First-principles data

At the MACE-MPA-0+D3(BJ) (machine-learned potential) level, an atomically thin sheet of HfS3 (in-plane strain: +2.4%, biaxial) shows an elastic strain energy of 9.813 meV atom⁻¹ and an average in-plane stress (tensile positive) of 2.724 N/m.

According to PET-MAD-S 1.6 (machine-learned potential), a sheet of ZrTiSe4 (-0.5% biaxial strain in its plane) has an elastic strain energy of 0.536 meV atom⁻¹ and an average in-plane stress (tensile positive) of -0.439 N/m.

According to r2SCAN meta-GGA, half-Heusler TiCoAs (under +1.5% shear between [001] and [110]) has an elastic strain energy of 1.043 meV atom⁻¹ and a shearing stress (τ) of 1.545 GPa.

According to Stillinger-Weber (force field), wurtzite ZnS (+2.4% biaxial (0001) strain at constant perpendicular cell length) has an elastic strain energy of 10.99 meV atom⁻¹ and a mean in-plane normal stress in the tension-positive convention of 3.609 GPa.

At the DFT (PBEsol) level, NbAs (I41md, no. 109) (+2% biaxial (110) strain at constant perpendicular cell length) shows an elastic strain energy of 17.05 meV atom⁻¹ and a mean in-plane normal stress in the tension-positive convention of 7.883 GPa.

According to SevenNet-l3i5 (machine-learned potential), HfSi3O8 (C2/m) (+0.75% shear strain between [010] and [100]) has an elastic strain energy of 0.263 meV atom⁻¹ and a shearing stress (τ) of 1.238 GPa.

At the DFT-LDA level, 1T-HfS2 (P-3m1, no. 164) (+2% [11-20] uniaxial strain) shows an elastic strain energy of 3.208 meV atom⁻¹ and an applied uniaxial stress (σ > 0 for tension) of 2.767 GPa.

According to GFN1-xTB (tight binding), Bi2Te2Se (R3m, no. 160) (+1.6% [1-100] uniaxial strain) has an elastic strain energy of 0.651 meV atom⁻¹ and an applied uniaxial stress (σ > 0 for tension) of 0.432 GPa.

At the PET-OMat-S+D3(BJ) (machine-learned potential) level, Ba2ZrPbO6 (P4/mmm, no. 123) (+2% [110] uniaxial strain) shows an elastic strain energy of 3.644 meV atom⁻¹ and an applied uniaxial stress (σ > 0 for tension) of 3.745 GPa.

At the PBE+D3(BJ) level, ordered Sn0.5Ge0.5F4 (C2/m, no. 12) (-1% [010] uniaxial strain) shows an elastic strain energy of 1.071 meV atom⁻¹ and an applied uniaxial stress (σ > 0 for tension) of -2.560 GPa.

According to SevenNet-l3i5 (machine-learned potential), β-CuCl (+1% biaxial (0001) strain at constant perpendicular cell length) has an elastic strain energy of 1.316 meV atom⁻¹ and a mean in-plane normal stress in the tension-positive convention of 1.049 GPa.

According to rigid-ion Morse (force field), ordered Mg0.5Zn0.5O (P3m1, no. 156) (ε_biax = +2% in the (0001) plane) has an elastic strain energy of 3.590 meV atom⁻¹ and a mean in-plane normal stress in the tension-positive convention of 2.009 GPa.

According to r2SCAN meta-GGA, AlPO4 (I-4, no. 82) (ε_biax = -2.25% in the (001) plane) has an elastic strain energy of 1.650 meV atom⁻¹ and a mean in-plane normal stress in the tension-positive convention of -0.772 GPa.

At the r2SCAN meta-GGA level, Y3ScIn2N6 (Pmmm, no. 47) (ε_biax = +2% in the (001) plane) shows an elastic strain energy of 11.77 meV atom⁻¹ and a mean in-plane normal stress in the tension-positive convention of 7.133 GPa.

According to DFT (PBE), Ga2AlPAs2 (I-4m2, no. 119) (ε_biax = +3% in the (001) plane) has an elastic strain energy of 13.34 meV atom⁻¹ and a mean in-plane normal stress in the tension-positive convention of 3.098 GPa.

At the DFT (PBE) level, NiAuSn8 (C222, no. 21) (ε_biax = +2% in the (001) plane) (remark: doubtful) shows an elastic strain energy of 6.058 meV atom⁻¹.